DFT (PBEsol) gives Fe4Pt3Ni7 (space group P4/mmm, #123) a density of states N(E) averaged over approximately E_F ± 0.4 eV of 1.128 states/eV per atom, a DOS spin polarization near E_F of -42.01 % and a largest atomic spin magnetic moment of 2.715 μ_B.